First-principles data

Th3ZrO8 in I-42m; r2SCAN with independent particles and HSE06's gap, at 589 nm; n at 589 nm 2.09